First-principles data

At the PBE level, Tm2RhSn2 (space group C2/m) (remark: 4f moments left out) shows a total magnetic moment per atom of 0.00 μ_B/atom.

At the r²SCAN level, CoLaO4Sr (space group I4mm, #107) shows a total magnetic moment per atom of 0.00 μ_B/atom.

At the r²SCAN level, BeIrMnSi (space group F-43m, #216) shows a total magnetic moment per atom of 1.00 μ_B/atom.

According to r²SCAN, AlCa2Ni3 (space group R-3m, #166) has a total magnetic moment per atom of 0.00 μ_B/atom.

According to r²SCAN, BiF6PbTl (space group P3, #143) has a total magnetic moment per atom of 0.00 μ_B/atom.

According to PBE, B2Ir5Sc2V (space group P4/mbm, #127) has a total magnetic moment per atom of 0.08 μ_B/atom.

At the r2SCAN+U level, FeLiO2 (space group Fd-3m, #227) shows a total magnetic moment per atom of 1.25 μ_B/atom.

According to r²SCAN, Au2Ge2Li3Lu (space group P-4m2, #115) has a total magnetic moment per atom of 0.00 μ_B/atom.

According to r²SCAN, In2PdY (space group Cmcm, #63) has a total magnetic moment per atom of 0.00 μ_B/atom.

At the r2SCANh level, CsMgSb (space group P4/nmm) shows a total magnetic moment per atom of 0.00 μ_B/atom.

At the r2SCAN+rVV10 level, S6TiZr (space group Pm, #6) shows a total magnetic moment per atom of 0.00 μ_B/atom.

At the r2SCAN+rVV10 level, AuHfRbTe3 (space group P2_1/m, #11) shows a total magnetic moment per atom of 0.00 μ_B/atom.

According to HSE06, B2BaF8 (space group C2/m, #12) has a total magnetic moment per atom of 0.00 μ_B/atom.

At the HSE06 level, CuI2In (space group I4/mcm, #140) shows a total magnetic moment per atom of 0.00 μ_B/atom.

At the r²SCAN level, CdZn6Al (space group P-6m2) shows a total magnetic moment per atom of 0.00 μ_B/atom.

According to r²SCAN, N4NbSi2 (space group P6_3/mmc, #194) (remark: the magnetic order is undecided) has a total magnetic moment per atom of 0.14 μ_B/atom.

According to r2SCAN+U, La2MnO6Ru (space group P2_1/c, #14) has a total magnetic moment per atom of 0.30 μ_B/atom.

At the PBE level, pyrochlore O3PbTi shows a total magnetic moment per atom of 0.00 μ_B/atom.

At the r2SCAN+rVV10 level, KBO2 (space group R-3c) shows a total magnetic moment per atom of 0.00 μ_B/atom.

At the r2SCAN+rVV10 level, CsRb2KS4 (space group C2) shows a total magnetic moment per atom of 0.00 μ_B/atom.

At the r2SCAN+rVV10 level, Bi2GaNaRb2 (space group Ibam, #72) shows a total magnetic moment per atom of 0.00 μ_B/atom.

According to r²SCAN, Ti6PdSb2 (space group P-62m) has a total magnetic moment per atom of 0.00 μ_B/atom.

At the PBE level, Cu3F6O6Sb4 (space group I23, #197) shows a total magnetic moment per atom of 0.16 μ_B/atom.

At the HSE06 level, BaF6K4 (space group C2/m, #12) shows a total magnetic moment per atom of 0.00 μ_B/atom.

According to r²SCAN, CaO6PbTi2 (space group P4mm, #99) has a total magnetic moment per atom of 0.00 μ_B/atom.

According to r2SCAN+rVV10, Se2Br (space group Cm) has a total magnetic moment per atom of 0.00 μ_B/atom.

At the PBE level, BeMgN2Na2 (space group Cmc2_1, #36) shows a total magnetic moment per atom of 0.00 μ_B/atom.

At the r²SCAN level, Be2C3W2 (space group P6_3/mmc, #194) shows a total magnetic moment per atom of 0.00 μ_B/atom.

According to PBE, Re2W (space group P6/mmm, #191) has a total magnetic moment per atom of 0.00 μ_B/atom.

According to r²SCAN, CsSn2Te6Tl (space group P1, #1) has a total magnetic moment per atom of 0.00 μ_B/atom.

According to r²SCAN, LiO6OsW (space group R3, #146) has a total magnetic moment per atom of 0.00 μ_B/atom.

At the r²SCAN level, CoTi2 (space group Fd-3m, #227) shows a total magnetic moment per atom of 0.00 μ_B/atom.